Computed values

Formula & System & Theory & Remark & Solute energy relative to that at its most favourable site in bulk Rh (negative values indicate a segregation tendency) [eV] \\
\hline
asymmetric CSL boundary of fcc Rh with an O interstitial, Σ75, 52.2°, (3 -4 0)/(2 -11 10) & site ranked 52 of 164 by stability with a machine-learned interatomic potential (1 = most stable), 0.92 solute atoms/nm² & RPBE & not checked against measurements; the solute changed the boundary's structure & -0.92 \\